Simulation summary

Crystal, Space group, System, Functional, Remark, Result
CaCu2SiTe3S, No. 7, -, r²SCAN, -, density 4.752 g/cm³; mean nearest-neighbour (NN) spacing 2.396 angstrom; lattice constant a 6.689 angstrom; b 6.991 angstrom; cell length c 11.14 angstrom; β angle of the conventional unit cell 125.1 deg
C6Br6, No. 14, "(100) biaxial strain, ε = +1.5%", rVV10, -, electron effective mass m* 0.54 m₀
Rh4Ni2Pd3, No. 71, -, GGA-PBEsol, -, net magnetic moment μ 0.45 μB/atom
TaB12, Fm-3m, -, GGA-PBEsol, -, bulk modulus 251 GPa
Cs2SeCl2Br4, No. 139, -, MACE-MPA-0+D3(BJ) (machine-learned potential), without LO-TO splitting, maximum zone-center phonon frequency (no LO-TO splitting) 239 1/cm
Mo2IrO6, No. 164, -, r2SCAN+rVV10, not the ground state, net magnetic moment μ 0.44 μB/atom
URh2Ge2, No. 139, +2.4% strain applied along the [100] axis, GGA-PBEsol, -, electronic density of states near the Fermi level (within about 0.4 eV) 1.597 states/eV per atom; max. atomic spin moment ms 1.970 μ_B; ΔE vs. the undeformed cell 2.854 meV per atom; uniaxial normal stress (compression negative) 2.532 GPa
titanium orthosilicate (TiSiO4), No. 47, -, GGA-PBEsol, -, lattice constant a 2.797 angstrom; b 6.261 angstrom; cell length c 6.289 angstrom; density 4.220 g/cm³; mean nearest-neighbour (NN) spacing 1.836 angstrom; minimum first-shell coordination distance d_min of Ti 1.871 angstrom
NbMoCo10, No. 148, -, SevenNet-l3i5 (machine-learned potential), -, arithmetic mean of the Voigt and Reuss shear moduli 61.49 GPa; Hill Young's modulus EH 167.4 GPa; elastic stiffness constant C11 289.4 GPa; elastic stiffness constant C12 190.4 GPa; elastic stiffness constant C13 126.9 GPa; elastic stiffness constant C33 338.8 GPa
Ti2Rh4Ni2B, No. 139, +2% strain applied along the [110] axis, HSE, -, electronic density of states near the Fermi level (within about 0.2 eV) 0.471 states/eV per atom; ΔE vs. the undeformed cell 2.967 meV per atom; uniaxial normal stress (compression negative) 4.064 GPa
Nb5In3, No. 65, -, HSE, -, electronic density of states near the Fermi level (within about 0.2 eV) 0.470 states/eV per atom
Ti5Pb3, No. 193, -1.2% strain applied along the [0001] axis, r²SCAN, -, lattice constant a 8.188 angstrom; cell length c 5.461 angstrom; density 9.016 g/cm³; mean nearest-neighbour (NN) spacing 2.774 angstrom; minimum first-shell coordination distance d_min of Pb 2.789 angstrom; d_max from Pb to its first coordination shell 3.272 angstrom